{"compound": "RuCo2W", "space_group": "P4/mmm", "method": "DFT (r2SCAN)", "rigidity modulus [GPa]": 150, "Young's modulus [GPa]": 374, "Poisson's ratio σ": 0.25, "mass per unit volume [g cm⁻³]": 13.4, "bulk modulus B [GPa]": 244, "elastic anisotropy (universal index)": 0.67}
{"compound": "Sc4AsS4", "space_group": "I4/m", "method": "DFT (r2SCAN)", "450 nm reflectance [%]": 31, "550 nm reflectance [%]": 31, "633 nm reflectance [%]": 28, "650 nm reflectance [%]": 28}
{"compound": "Al3AuRh2Zr3", "space_group": "P-62m", "method": "DFT (r2SCAN)", "K0 [GPa]": 154}
{"compound": "Al3CuLa", "space_group": "I4mm", "method": "DFT (r2SCAN)", "unscreened plasma frequency [eV]": 4.30, "square root of the mean-square Fermi velocity [×10⁵ m/s]": 7.03, "product of resistivity and mean free path [×10⁻¹⁶ Ω m²]": 20.3, "smallest intraband plasma frequency [eV]": 3.74, "largest intraband plasma frequency [eV]": 4.56, "best-axis ρλ [×10⁻¹⁶ Ω m²]": 19.0}
{"compound": "HfPu3O7", "space_group": "Cmcm", "method": "DFT (r2SCAN)", "volume [Å3/atom]": 14.2}
{"compound": "BiGa2Rh5Y2", "space_group": "P4/mbm", "method": "DFT (r2SCAN)", "rigidity modulus [GPa]": 60.5, "Young's modulus [GPa]": 159, "Poisson's ratio σ": 0.32, "mass per unit volume [g cm⁻³]": 9.89, "bulk modulus B [GPa]": 145, "elastic anisotropy (universal index)": 0.10}
{"compound": "GaZn5Cu4", "space_group": "C2/m", "method": "DFT (r2SCAN)", "rigidity modulus [GPa]": 37.6, "Young's modulus [GPa]": 101, "Poisson's ratio σ": 0.35, "mass per unit volume [g cm⁻³]": 7.88, "bulk modulus B [GPa]": 111, "elastic anisotropy (universal index)": 1.4}
{"compound": "Ga3Ni4Ta", "space_group": "R-3m", "method": "DFT (r2SCAN)", "mean Ta Bader volume [Å^3]": 13.2, "mean Ni Bader volume [Å^3]": 12.5, "mean Ga Bader volume [Å^3]": 12.4}
{"compound": "Ni2MnV", "space_group": "P4/mmm", "method": "DFT (r2SCAN)", "remark": "metallic, and in good metals electrons carry most of the heat", "B/G": 1.67, "P-wave velocity VP [km s⁻¹]": 6.20, "shear-wave speed cs [km s⁻¹]": 3.58, "average elastic wave velocity vm [km s⁻¹]": 3.97, "Debye characteristic temperature [K]": 521, "theoretical minimum κL [W/(m·K)]": 1.4}
{"compound": "ZnSnSbAs", "space_group": "Cc", "method": "r²SCAN+rVV10", "energy separation ΔE to the next valence band [eV]": 0.04}
{"compound": "NiNbTi", "space_group": "Ima2", "method": "DFT (r2SCAN)", "average QTAIM charge of Ti [e]": 1.12, "average QTAIM charge of Nb [e]": 0.18, "average QTAIM charge of Ni [e]": -1.31}
{"compound": "Y4BBr6", "space_group": "C2/c", "method": "r²SCAN+rVV10", "PDOS(EF) of yttrium 4d orbitals per eV per atom of Y": 0.74, "PDOS(EF) of boron 2p orbitals per eV per atom of B": 0.044, "PDOS(EF) of bromine 4p orbitals per eV per atom of Br": 0.031}
{"compound": "AcCaNaCl6", "space_group": "P-31c", "method": "r²SCAN+rVV10", "Ca–Cl nearest-neighbor distance [Å]": 2.73, "Na–Cl nearest-neighbor distance [Å]": 2.85, "Ac–Cl nearest-neighbor distance [Å]": 2.89}
{"compound": "Al8WHf3", "space_group": "R3m", "method": "DFT (r2SCAN)", "remark": "metallic, and in good metals electrons carry most of the heat", "B/G": 1.40, "P-wave velocity VP [km s⁻¹]": 5.85, "shear-wave speed cs [km s⁻¹]": 3.54, "average elastic wave velocity vm [km s⁻¹]": 3.91, "Debye characteristic temperature [K]": 458, "theoretical minimum κL [W/(m·K)]": 1.1}
{"compound": "ScZrZn3", "space_group": "Cmcm", "method": "DFT (r2SCAN)", "volume [Å3/atom]": 17.8}
{"compound": "C5H8Cl3MnNO", "space_group": "P21/c", "method": "r²SCAN+rVV10", "H–O nearest-neighbor distance [Å]": 0.98, "N–H nearest-neighbor distance [Å]": 1.03, "H–C nearest-neighbor distance [Å]": 1.08, "H–Cl nearest-neighbor distance [Å]": 2.18, "Mn–O nearest-neighbor distance [Å]": 2.21, "Mn–Cl nearest-neighbor distance [Å]": 2.48}